Computed values

At the r2SCAN level, tetragonal ordered MnIn0.25Al0.75 [No. 123] shows an average volume per atom of 15.0 A^3/atom. At the r²SCAN+rVV10 level, Co2I3Cl [P42nm] shows a maximum local magnetic moment of 2.36 Bohr magnetons, a magnetic polarization J of 0.00 T and an energy change from FM to the most stable non-FM ordering of -61 meV per magnetic atom. At the HSE06 level, NiCoPt2O6 [Cmmm] shows a ΔE_f of -0.91 eV atom⁻¹. According to PBE, cubic Cl6CsMnMo [No. 216] has a maximum local magnetic moment of 4.31 Bohr magnetons, a magnetic polarization J of 0.00 T and an energy change from FM to the most stable non-FM ordering of -24 meV per magnetic atom. According to HSE06, BaF2 [P21/m] has a calculated smallest direct gap of 8.16 eV, a density ρ of 5.02 g cm⁻³ and a signed distance to the hull of all other phases (positive above) of 47 meV atom⁻¹. Experiment gives BaF2 (Fm-3m) a density of 4.89 g/cm³ (printed as specific gravity). Experiment gives BaF2 (fluorite, Fm-3m) a smallest direct gap of 11.0 eV (single crystal, Γ15-Γ1 interband transition, above exciton peak, reflection spectra). At the r2SCAN level, tetragonal Al2Sc [No. 141] shows a net magnetic moment μ of 0.00 μ_B/atom. According to r²SCAN+U, Ni2BrCl3 [R-3m] has a net magnetic moment μ of 0.67 μ_B/atom. At the r2SCAN level, monoclinic BiCuFe2PbSe6 [No. 8] shows a maximum local magnetic moment of 3.47 Bohr magnetons, a magnetic polarization J of 0.00 T and an energy change from FM to the most stable non-FM ordering of -350 meV per magnetic atom. According to PBE, orthorhombic AlSi2Tm2 [No. 71] has a shear modulus G of 59.5 GPa and a Young's modulus of elasticity of 147 GPa. According to PBE, rhombohedral CaCu4P2 [No. 166] has a net magnetic moment μ of 0.00 μ_B/atom. At the PBE level, cubic Cr [No. 229] shows a shear modulus G of 127 GPa and a Young's modulus of elasticity of 311 GPa. In the lab, it shows a shear modulus of 115 GPa (polycrystal, 298 K) and a Young's modulus of 290 GPa (wire). According to PBE, WCr [Pm-3m] has an average volume per atom of 13.9 A^3/atom. At the PBEsol+DMFT at 600 K, paramagnetic level, hexagonal MnNa6O4 [No. 186] shows a largest instantaneous local magnetic moment along one axis from DMFT of 4.78 Bohr magnetons, a largest long-time local moment (z component, paramagnetic DMFT) of 4.8 Bohr magnetons and a calculated energy gap of the paramagnetic state from dynamical mean-field theory of 2.3 eV. According to r2SCAN, rhombohedral As7Sm2Zn6 [No. 166] has an average volume per atom of 22.3 A^3/atom. At the r2SCAN level, hexagonal B2LuOs3 [No. 191] shows a net magnetic moment μ of 0.00 μ_B/atom. According to r2SCAN, alpha-F2Pb [No. 62] has a density ρ of 8.62 g cm⁻³, a signed distance to the hull of all other phases (positive above) of 27 meV atom⁻¹ and a cohesive energy (E_coh) of 4.06 eV atom⁻¹. Experimentally, it has a density of 8240 kg/m³, or 8.24 g/cm³ (orthorhombic, 298 K) and a cohesive energy of 244.2 kcal/mol (PbCl2 type). According to r2SCAN, Na6CoO4 [P63mc] has an average volume per atom of 13.0 A^3/atom. At the r2SCAN level, VCrNiAl7 [I4/mmm] shows a shear modulus G of 97 GPa and a Young's modulus of elasticity of 230 GPa. At the r²SCAN+rVV10 level, hexagonal Cl9Cs3Hf2 [No. 194] shows a ΔE_f of -2.26 eV atom⁻¹. According to r²SCANh, Lu3Hf3TaO13 [R3] has a calculated energy gap of 5.14 eV. According to HSE06, orthorhombic As2CdRa2 [No. 72] has a calculated energy gap of 1.21 eV. According to r²SCAN+rVV10, orthorhombic CaHfMoO6 [No. 18] has an average volume per atom of 12.8 A^3/atom. At the r2SCAN level, hexagonal B2Ir3Yb [No. 191] shows a net magnetic moment μ of 0.00 μ_B/atom. According to r2SCAN, trigonal GdPb2Rh3 [No. 164] has a net magnetic moment μ of 0.00 μ_B/atom. According to r2SCAN, β-MoGe2 [I4/mmm] has a density ρ of 8.88 g cm⁻³, a cohesive energy (E_coh) of 4.56 eV atom⁻¹ and an electronic density of states at the Fermi level N(E_F) of 0.12 per eV per atom. When it is measured, the density is 8.91 g/cm³ (β, MoSi2 type, calculated from X-ray cell). At the r2SCAN level, cubic CdF6PdTl2 [No. 225] shows a ΔE_f of -1.95 eV atom⁻¹. At the r2SCAN level, trigonal B2C6Nb4Ta3 [No. 164] shows an average volume per atom of 10.8 A^3/atom. At the r²SCAN+U level, rhombohedral Cr2MnO7 [No. 148] shows an average volume per atom of 16.6 A^3/atom. At the PBE level, vacancy-ordered double perovskite Cl6MnRb2 shows a density ρ of 2.79 g cm⁻³, a signed distance to the hull of all other phases (positive above) of -112 meV atom⁻¹ and a cohesive energy (E_coh) of 3.04 eV atom⁻¹. At the r2SCAN level, tetragonal Lu4O3Zr4 [No. 139] (no spin) shows a ΔE_f of -1.57 eV atom⁻¹. At the PBE level, LuIrH6 [R-3m] shows a density ρ of 9.33 g cm⁻³, a signed distance to the hull of all other phases (positive above) of -16 meV atom⁻¹ and a cohesive energy (E_coh) of 3.45 eV atom⁻¹. At the r2SCAN level, Ni3Se4 [Fd-3m] shows a maximum local magnetic moment of 0.47 Bohr magnetons, a magnetic polarization J of 0.04 T and an absolute spin polarisation at the Fermi level of 57 %.